Simulation summary

- monoclinic ordered Ga0.375Al0.625As0.875Sb0.125 [Cm], neutral aluminum-on-arsenic antisite (Al_As) (site 6 of 7), vs. pure elements, 32 atoms/cell: r2SCAN+D3(BJ) (remark: doubtful: it includes the strain energy of another functional's geometry) energy of formation 3.99 eV
- rhombohedral perovskite potassium metaniobate, lutetium substituting for potassium (Lu_K), sublattice concentration 1/7: DFT (r2SCAN) cell parameter a 5.660 Å, c-axis length 6.945 Å, volume change per atom -1.215 %
- Sc2I3 [C2/m], Ti substituting for Sc (4-fold site), 8.33% Ti: HSE06+D3(BJ) total spin moment per cell 1 μ_B, largest on-site spin moment 1.205 μ_B
- hexagonal zinc telluride [P6422], iridium substituting for zinc (Ir_Zn), sublattice concentration 1/12: r2SCAN+D3(BJ)-ATM calculated largest gap near EF 0.513 eV, calculated energy gap between occupied and unoccupied states 0.000 eV; vs measured: undoped ZnTe (sphalerite, F-43m): band gap = 2.2 eV
- tetragonal Rh2ZrSc [P4/mmm], tungsten substituting for scandium (W_Sc), sublattice concentration 1/8: MACE-MPA-0 (machine-learned potential) substitution energy 3.04 eV
- rhombohedral Ba3As [R-3m], (11-20)-oriented surface, 4.6 Å thick film: DFT (r2SCAN) E_vac − EF 2.15 eV
- tetragonal AgCaSr [I4mm], (100)-oriented surface, 3.8 Å thick film: DFT (r2SCAN) (remark: doubtful: the cells may differ in a second way, such as a distortion that only some of them made, so their differences needn't come from the stated change) E_vac − EF 3.12 eV
- ScCuGe [P-62m], (10-10) surface, 16.7 Å film: PET-OMAD-S (machine-learned potential) γ_surf 1.77 J m-2
- TiVO4 [C2/m], (001) surface, 18.5 Å film: AM05 E_vac − EF 5.02 eV
- tetragonal In2ScYN4 [I-4m2], (100)-oriented surface, 7.1 Å thick film: vdW-DF3-opt1 E_vac − E_VBM 4.15 eV
- tetragonal GaMnGe [I4/mmm], (001)-oriented surface, 23.0 Å thick film: DFT (r2SCAN) net magnetization 1.08 μB per atom
- In7P5Sb2 [P1], neutral P-on-Sb antisite (site 1 of 2), 28-atom cell: DFT (r2SCAN) calculated largest gap near EF 0.304 eV, calculated energy gap between occupied and unoccupied states 0.304 eV
- tetragonal Zn4CuPd3Sr2 [P-4m2]: AM05 density of electronic states g(E) within roughly 0.4 eV on either side of the Fermi level 0.373 states/eV per atom
- tetragonal GaZnIr2 [P4/mmm], (110)-oriented surface, 6.4 Å thick film: hybrid DFT (HSE06) calculated bandgap energy 0.00 eV
- monoclinic Ag2SrTe2 [C2/c]: r2SCAN+D3(BJ)-ATM calculated bandgap energy 1.42 eV
- orthorhombic NiMoP [Pnma], chromium substituting for molybdenum (Cr_Mo), sublattice concentration 1/8: vdW-DF-cx (remark: doubtful: it includes the strain energy of another functional's geometry) substitution energy 0.17 eV